Computed values

hybrid DFT (HSE06) predicts that Ir2InPb in P4/mmm has an energy of formation of 0.14 eV/atom.
HISS predicts that CdGa$_{4}$Bi$_{4}$Se in R3m, rhombohedral has a calculated band gap of 0.00 eV.